First-principles data

We ran DFT-PBEsol on TiVC2 [R3m] and found that its electronic DOS in a window of about ±0.2 eV centered on the Fermi energy is 0.576 states/eV per atom, its mean Fermi velocity ⟨vF⟩ is 2.501 10⁵ m/s, its Voigt–Reuss–Hill shear modulus is 159.3 GPa, its E_VRH is 402.5 GPa, its elastic stiffness coefficient c11 is 496.7 GPa and its elastic stiffness coefficient c12 is 148.2 GPa.
We ran DFT-HSE06 on HfTiVN₃ (hafnium titanium vanadium nitride) [P3m1] (+0.8% biaxial strain parallel to (0001)) and found that its electronic DOS in a window of about ±0.2 eV centered on the Fermi energy is 0.368 states/eV per atom, its E_strained − E_unstrained is 1.977 meV atom⁻¹ and its direction-averaged in-plane stress σip (positive for tension) is 3.976 GPa.